{"formula": "the reaction Al(C2H5)3* → Al(C2H5)2* + C2H5* on Al/Ni-terminated NiAl(110) precovered with 2.1 PF3 per nm²", "case": "0.94 nm² cell", "xc": "harmonic transition-state theory on r2SCAN+rVV10//rev-vdW-DF2", "remark": "the same calculation in rev-vdW-DF2 missed its lab check on clean surfaces' barriers; may be too fast, as any rise to the separated fragments isn't counted", "log10(kf/s⁻¹) at 200 °C": 12.6, "log10(kf/s⁻¹) at 300 °C": 12.7, "log10(kf/s⁻¹) at 400 °C": 12.7, "log10 of the reactive sticking coefficient at 300 °C, neglecting site blocking by the layer": 0.0}
{"formula": "elementary step SiH₃N(CH₃)₂* → N(CH₃)₂* + SiH₃* on the Si-terminated tetragonal MoSi₂(112) slab bearing 16.9 additional Si adatoms per nm²", "case": "slab cell with a surface area of 1.24 nm²", "xc": "harmonic transition-state theory on optB88-vdW//rev-vdW-DF2", "remark": "the same calculation in rev-vdW-DF2 missed its lab check on clean surfaces' barriers; the surface itself rearranges; the layer has a lower arrangement that the search missed; the layer rearranges into a lower form than its reference; may be too fast, as any rise to the separated fragments isn't counted", "log10(kf/s⁻¹) at 200 °C": 7.3, "log10(kf/s⁻¹) at 300 °C": 8.1, "log10(kf/s⁻¹) at 400 °C": 8.7}
{"formula": "CoH(PF₃)₄* → Co(PF₃)₄* + H* on CoSi₂(111), Si-terminated, 2.7 N(CH₃)₂ nm⁻² precoverage", "case": "slab cell with a surface area of 1.49 nm²", "xc": "harmonic transition-state theory on r2SCAN+rVV10//rev-vdW-DF2", "remark": "the same calculation in rev-vdW-DF2 missed its lab check on clean surfaces' barriers; may be too fast, as any rise to the separated fragments isn't counted", "log10(kf/s⁻¹) at 200 °C": 11.6, "log10(kf/s⁻¹) at 300 °C": 11.9, "log10(kf/s⁻¹) at 400 °C": 12.1, "log10 of the reactive sticking coefficient at 300 °C, neglecting site blocking by the layer": 0.0}
{"formula": "the reaction H2O* → OH* + H* on Ir(111) precovered with 2.9 PF3 per nm²", "case": "1.03 nm² cell", "xc": "harmonic transition-state theory on optB88-vdW//rev-vdW-DF2", "remark": "the same calculation in rev-vdW-DF2 missed its lab check on clean surfaces' barriers", "log10(kf/s⁻¹) at 200 °C": 4.9, "log10(kf/s⁻¹) at 300 °C": 6.2, "log10(kf/s⁻¹) at 400 °C": 7.0, "log10 of the site-normalized backward rate constant in s⁻¹ at unit coverages, 300 °C": 8.6}
{"formula": "SiH₂I₂(ad) → SiHI₂(ad) + H(ad) on Co/Si-terminated CoSi(100) precovered with CH₂CHCH₂ at 3.4 × 10¹⁴ cm⁻²", "case": "slab cell with a surface area of 1.17 nm²", "xc": "harmonic transition-state theory on rev-vdW-DF2", "remark": "this method missed its lab check on clean surfaces' barriers; the layer rearranges into a higher form than its reference, and a lower one may exist; it may split as it lands", "log10(kf/s⁻¹) at 200 °C": 13.0, "log10(kf/s⁻¹) at 300 °C": 13.1, "log10(kf/s⁻¹) at 400 °C": 13.1}
{"formula": "*AlCl₂ → *AlCl + *Cl on the Al/Ru-terminated RuAl(110) facet", "xc": "harmonic transition-state theory on rev-vdW-DF2", "remark": "this method missed its lab check on barriers", "log10(kf/s⁻¹) at 200 °C": 11.2, "log10(kf/s⁻¹) at 300 °C": 11.4, "log10(kf/s⁻¹) at 400 °C": 11.6, "log10 of the site-normalized backward rate constant in s⁻¹ at unit coverages, 300 °C": 10.1}
{"formula": "the reaction CH* → C* + H* on Si-terminated tetragonal WSi2(112) precovered with 12.1 O per nm²", "case": "1.24 nm² cell", "xc": "harmonic transition-state theory on rev-vdW-DF2", "remark": "this method missed its lab check on clean surfaces' barriers; the surface itself rearranges; the layer rearranges into a higher form than its reference, and a lower one may exist; may include a further rebuilding of the surface", "log10(kf/s⁻¹) at 200 °C": 4.7, "log10(kf/s⁻¹) at 300 °C": 6.3, "log10(kf/s⁻¹) at 400 °C": 7.3, "log10 of the site-normalized backward rate constant in s⁻¹ at unit coverages, 300 °C": 11.1}
{"formula": "reaction HfCpCl* → Hf(Cp)* + Cl* on Si-terminated HfSi(210) (axes b < c < a)", "xc": "harmonic transition-state theory on RPBE//rev-vdW-DF2", "log10(kf/s⁻¹) at 200 °C": 1.5, "log10(kf/s⁻¹) at 300 °C": 3.6, "log10(kf/s⁻¹) at 400 °C": 5.1}
{"formula": "PtF₆* → PtF₅* + F* on Si-terminated PtSi(011) (b < a < c) with 5.7 Cl nm⁻² preadsorbed", "case": "slab cell with a surface area of 1.58 nm²", "xc": "harmonic transition-state theory on RPBE//rev-vdW-DF2", "remark": "the surface itself rearranges; the layer rearranges into a higher form than its reference, and a lower one may exist; an adsorbed state may be short-lived; no saddle, as the path falls straight to the products; may be too fast, as any rise to the separated fragments isn't counted; further bonds break past the saddle", "log10(kf/s⁻¹) at 200 °C": 10.7, "log10(kf/s⁻¹) at 300 °C": 11.1, "log10(kf/s⁻¹) at 400 °C": 11.4}
{"formula": "the reaction cyclo[CH2CHCHCHCHCH]* → C6H6* + H* on Si/Ti-terminated C54-TiSi2(131) (axes a < b < c)", "xc": "harmonic transition-state theory on rev-vdW-DF2", "remark": "this method missed its lab check on barriers", "log10(kf/s⁻¹) at 200 °C": 6.9, "log10(kf/s⁻¹) at 300 °C": 8.1, "log10(kf/s⁻¹) at 400 °C": 8.9, "log10 of the site-normalized backward rate constant in s⁻¹ at unit coverages, 300 °C": 3.1}
{"formula": "reaction ScCp2Cl* → Sc(cyclo[CCHCHCHCH])CpCl* + H* on Al/Sc-terminated Al3Sc(111) precovered with 3.4 CH3CH(CH2)CH3 per nm²", "case": "slab cell with a surface area of 2.03 nm²", "xc": "harmonic transition-state theory on r2SCAN+rVV10//rev-vdW-DF2", "remark": "the same calculation in rev-vdW-DF2 missed its lab check on clean surfaces' barriers; may be too fast, as any rise to the separated fragments isn't counted", "log10(kf/s⁻¹) at 200 °C": -4.1, "log10(kf/s⁻¹) at 300 °C": -1.3, "log10(kf/s⁻¹) at 400 °C": 0.7, "log10 of the reactive sticking coefficient at 300 °C, neglecting site blocking by the layer": -14.1}
{"formula": "the reaction Al(CH3)2Cl* → Al(CH3)2* + Cl* on Al-terminated Al3Ta(110) precovered with 17.2 Al per nm²", "case": "1.4 nm² cell", "xc": "harmonic transition-state theory on r2SCAN+rVV10//rev-vdW-DF2", "remark": "the same calculation in rev-vdW-DF2 missed its lab check on clean surfaces' barriers", "log10(kf/s⁻¹) at 200 °C": 9.9, "log10(kf/s⁻¹) at 300 °C": 10.3, "log10(kf/s⁻¹) at 400 °C": 10.5, "log10 of the site-normalized backward rate constant in s⁻¹ at unit coverages, 300 °C": 8.9, "log10 of the reaction probability per incident gas molecule at 300 °C": -0.1}